Calculated properties

DFT-LDA gives Ge2SSe (Pmc21) an atomic volume of 20 Å3/atom.